First-principles data

Crystal & Symmetry & System & Theory & Remark & Result \\
\hline
bare WC(0001), ending in W & - & ordered monolayer of the phosphonic acid C10H6F17O3P (R-PO(OH)2 → RPO3H* + ½ H2, R = 1H,1H,2H,2H-perfluorodecyl), areal density 3.42 nm⁻², 1-molecule supercell & rev-vdW-DF2 & this kind of calculation missed its lab check & monolayer thickness (top atom of the uncoated surface to top atom of the molecules, excluding H) 15.0 angstrom \\
adsorbate-free monoclinic HfO2(-111) & - & reaction SiH(NMe2)3 → SiH(NMe2)2* + NMe2* (dissociative adsorption), A = 1.31 nm² per surface cell & RPBE//r2SCAN+rVV10 & not checked against measurements & reactant adsorption energy (negative if bound) 0.75 eV; energy of reaction, from isolated reactants to product 0.55 eV; energy of the product at the best site found, relative to the separated reactants -0.06 eV \\
dissociation of adsorbed CH2CHCCH into adsorbed CH2CHCC and H on Si/Ti-terminated C54 TiSi2(131) (a < b < c setting) & - & - & harmonic transition-state theory on r2SCAN+rVV10//rev-vdW-DF2 & the same calculation in rev-vdW-DF2 missed its lab check on barriers & log10 k_fwd (s⁻¹) at 200 °C 1.9; log10 k_fwd (s⁻¹) at 300 °C 3.9; log10 k_fwd (s⁻¹) at 400 °C 5.4; common logarithm of the rate constant of the back reaction in s⁻¹ per site, at 300 °C and unit coverages 6.0; log10 γ at 300 °C, γ = reaction probability per gas-surface collision 0.0 \\
a-Ga-Zn-O (cation ratio Ga:Zn = 2:1) & - & Zn atom (bonded to 3 O; 3.65 Å from the defect) at an O vacancy (charge +2; the missing O was bonded to 2 Ga and 1 Zn; nearest metals Zn at 1.8 Å, Ga at 2.1 Å, Ga at 2.6 Å, Zn at 3.0 Å and Ga at 3.3 Å) & LAK on r2SCAN geometries & such values missed their lab check; a learned potential made the glass & ⁶⁷Zn quadrupolar coupling constant C_Q 49.4 MHz \\
near-interfacial O_i defect in the a-HfO2/single-layer MoS2 heterostructure & - & layer: amorphous HfO2, distance from interface 1: 5.5 Å, bonded atoms: 1 Hf + 1 O (charge +1), 3 Hf (charge -2) & r2SCAN+rVV10 & one site in one model; the glass itself may hold the carrier; includes a wider rearrangement of the stack; the defect moves or rebonds away from this site; its depth differs with its charge; the same calculation in HSE06 missed its lab check & CTL (0/-2) referenced to the VBM of single-layer MoS2 0.67 eV \\
aqueous cleavage of the Si-Si bond of SiH(OH)-Si on an edge of a ten-atom cage cut from silicon and capped with H, as on a (100) face (a cluster model of silicon) by acid hydrolysis with H3O⁺ & - & direct reaction in 1 M etchant without forming an adduct, 3 extra explicit solvent waters & PBE0-D3(BJ)/SMD//B3LYP-D4 & this method missed its lab check; probably too high, as the hydronium must stay beside the bond & ΔGRC relative to isolated reactants (T = 25 °C) 20.9 kJ mol⁻¹; ΔG(TS1) vs. separated reactants (Si-O forms, Si-Si breaks, H transfer, 25 °C) 133.6 kJ mol⁻¹; ΔG of the intermediate vs. separated reactants (bond broken, new group bound to the center, 25 °C) 124.6 kJ mol⁻¹; G_rel of the product complex (25 °C, reference: infinitely separated reactants) -14.2 kJ mol⁻¹ \\
Si0.5Ge0.5(100)-(2×1) with one H on each dimer atom, then O added at 13.1 per nm² & - & recoil ejection of SiO from the surface, SiO kicked as a unit along the outward surface normal, shared ligands included, bound by 3 Si-O and 1 O-Si bonds, Si 4.83 Å below the topmost atom, 1.22 nm² supercell, T = 0 K & r2SCAN+rVV10 on r2SCAN geometries & not checked against measurements & neutral SiO removal energy at frozen geometry 15.98 eV \\
In3AlAs4 & P-43m & rhenium at the indium position (ReIn), ordered phase of the alloy & DD-RSH-CAM & a charge may not be stable & most positive stable charge 2 e \\
reaction AlH2Cl* → AlHCl* + H* on η2-CuAl(001) & - & - & non-spin-polarized r2SCAN+rVV10//rev-vdW-DF2 & the same calculation in rev-vdW-DF2 missed its lab check; these minima needn't be the lowest & forward activation energy from the local minimum immediately preceding the transition state 0.188 eV; reverse activation energy relative to the adjacent product-side local minimum 0.082 eV \\
p(2×2) asymmetric-dimer reconstruction of clean Ge(100) & - & N atom (bonded to 2 C and Hf; one of 2 alike) of intact adsorbed Hf(NMe2)4, coverage 0.78 × 10¹⁴ cm⁻² & PBEsol ΔSCF on r2SCAN+rVV10 geometries & its lab check passed, but had no case like this & N 1s binding energy (referenced to the vacuum level of the adsorbate-free surface, calibrated to one measured line) 403.21 eV \\
reactant complex of the gas-phase protolysis Ti(NH2)CpCl2 + NH3 → Ti(NH2)2CpCl + HCl & - & multiplicity = 1 & PW6B95-D3(BJ)//ωB97X-D3(BJ) & not checked against measurements & H(298 K) − ΣH(free reactants, 298 K) -21.0 kJ mol⁻¹ \\
SiC (polytype 4H, P63mc) with 7.6×10²⁰ cm⁻³ of In impurities at 1.56% occupancy of the Si sublattice & - & uncharged dopants in a regular array, each on a hexagonal site next to 4 carbon atoms, r2SCAN lattice as before doping, 3m symmetry at the dopant, SOC ignored & HSE06 on r2SCAN geometries & not checked against measurements & calculated bandgap of the undoped material 3.136 eV \\
the aqueous cleavage of the Si-Si bond of Si(SiH3)(OH)2-SiH3 (a cluster model of silicon) by OH⁻ & - & 1 further explicit water, etchant at 1 mol/L, associative path & LC-ωPBE-D3(BJ)/SMD//B3LYP-D4 & this method missed its lab check; with so few waters the barrier may be far off & Gibbs free energy of activation ΔG‡ at 25 °C for the greatest climb from the reactants or any previously reached minimum 41.9 kJ mol⁻¹; decadic logarithm of the Eyring–Polanyi rate per bond in s⁻¹ at 25 °C with etchant at 1 mol dm⁻³ 5.5 \\
free-standing α-Al2O3(01-12) thin film (corundum, R-3c, 8 cation layers) & - & hkl referred to a 4.8×4.8×13.0 Å cell, p(2×2) surface cell, clean surfaces, 2 Mg substituting Al and 1 O vacancy per 97 Å², dopants in cation layer 2 & r2SCAN+rVV10 & this method missed its lab check; includes a move of the O vacancy to the surface & E_seg (vs. film center, < 0 favorable) -0.987 eV per Mg \\
HfZrO4 & Pc & vacancy–yttrium defect pair (VO–YZr), at an O site coordinated by 1 Hf and 2 Zr (mean distance 2.11 Å), magnetic moment 1 μB in charge state 0 and 0 μB in charge state -1, metastable configuration in charge state -1 & DD-r2SCAN + one-dimensional multiphonon theory with HSE06 coupling & the pair isn't bound at some charges; such values missed their lab check badly, and real capture can be far faster & direct MPE electron capture cross section at room temperature (initial charge 0) 2.7e-16 cm² \\
hydroxylated (111) surface of bixbyite-type Y2O3 with a bridging OH coverage of 3.1 nm⁻² & - & Cl atom (in Cl3Ti; bonded to Ti, and to 2 Y of the surface; one of 2 alike) of the adsorbed product of the step O-H* + TiCl4 → O-TiCl3* + HCl, coverage 0.52 × 10¹⁴ cm⁻² & HSE06 ΔSCF on r2SCAN+rVV10 geometries & not checked against measurements; the product may have lower forms & EB(Cl 2p3/2) − EB(Cl 2p3/2, Cl bonded to Ti in TiCl4 gas) -3.35 eV \\
bulk diffusion of Au in fcc Rh & - & - & DFT-PBEsol & the same calculation in r2SCAN missed its lab check & excess energy of Au on a substitutional site over the most favorable Au configuration there 0.00 eV; substitutional gold–rhodium vacancy pair energy relative to the most stable gold state there 1.79 eV \\
CaF2 & Fm-3m & vacancy-mediated zinc diffusion on the calcium sublattice, path: the lowest for long-range travel, charge -2 & DFT-r2SCAN & a rival form or path lies close; not checked against measurements & lowest eigenvalue of the saddle-point elastic dipole tensor relative to the orientation-averaged ground state (positive for lattice expansion) 0.2 eV; intermediate principal component of the activation elastic dipole, saddle point minus orientation-averaged ground state (positive if it expands the crystal) 7.9 eV; ΔP_max, largest principal elastic dipole of the transition state after subtracting the orientation-averaged ground-state dipole (positive for dilatation of the crystal) 13.0 eV \\
reaction H2* → 2 H* on Ru(10-15) precovered with 2.4 PhEt per nm² & - & 1.69 nm² cell, PhEt: ethylbenzene & RPBE//rev-vdW-DF2 & not checked against measurements; an adsorbed state may be short-lived; it may split as it lands & ΔE of reaction with adsorbates at infinite separation -1.39 eV \\
gas-phase reactant complex (RC) in which HN(CH3)2 meets Co(acac)2 ahead of protolytic exchange to Co(N(CH3)2)(acac) + Hacac & - & quartet; Hacac: acetylacetone (enol), acac: acetylacetonate & ωB97X-D3(BJ) & - & Co-O bond length (bond that breaks during the reaction) 1.99 angstrom; MBO(Co–O) for the bond broken during the reaction 0.84; H-N bond length (bond that breaks during the reaction) 1.02 angstrom; MBO(H–N) for the bond broken during the reaction 0.95; Co-N bond distance (bond that forms during the reaction) 2.13 angstrom; Mayer bond order of the new Co–N bond made by the reaction 0.36 \\
the reaction Zr(C2H5)CpCl2* → Zr(C2H4)CpCl2* + H* on Al-terminated D023-ZrAl3(110) & - & - & harmonic transition-state theory on r2SCAN+rVV10//rev-vdW-DF2 & the same calculation in rev-vdW-DF2 missed its lab check on barriers; a bond is so stretched that an adsorbate may be little more than its pieces; the barrier may be too low, as DFT didn't follow the whole path; the barrier may be far too high, as the path may not begin at the reactant's lowest pose & log10 k_fwd (s⁻¹) at 200 °C 2.7; log10 k_fwd (s⁻¹) at 300 °C 4.5; log10 k_fwd (s⁻¹) at 400 °C 5.8 \\
m-ZrO2 & - & arsenic at the oxygen position (AsO), oxygen site having 3 zirconium neighbours, mean distance 2.09 Å, excess of spin-up over spin-down worth 0 μB at charge +1 and 1 μB at charge 0, charge +1 relaxed to a metastable form & DFT-HSE06 & it has rearranged away from the named sites; one charge is never the lowest (negative U); the carrier changes its orbital on the way; the host also self-traps holes; such barriers missed their lab check, and real ones can be far lower & classical barrier for hole capture at charge state 0 (configuration-coordinate diagram) 1.70 eV; Marcus-theory energy barrier to hole capture, initial charge 0 0.73 eV \\
interstitial silicon near the interface of SiO2 on Si3N4 & - & 2.4 Å inside amorphous Si3N4 from interface 1, 2×N + 1×O + 1×Si bonding in charge state +2, 2×N + 1×Si in charge state -2 & TASK & one site in one model; includes a wider rearrangement of the stack; the defect moves or rebonds away from this site; its depth differs with its charge; the same calculation in HSE06 missed its lab check & effective correlation energy U_eff at charge state 0 1.73 eV; effective correlation energy U_eff at charge state -1 0.11 eV \\
cation–anion codoped Pca2₁ Hf0.5Zr0.5O2 (Sc on 3.12% of cation sites, F on 1.56% of anion sites) & - & unstressed, one Zr16Hf15ScO63F SQS, uniform polarization inversion, polar → tetragonal → reversed polar & DFT-PBEsol & the same calculation in r2SCAN+rVV10 missed its lab check; real films switch at far lower fields & forward-switching intrinsic Ec, from the steepest gradient of the energy–polarization path 14.2 MV/cm; backward-switching intrinsic Ec, from the steepest gradient of the energy–polarization path 13.7 MV/cm \\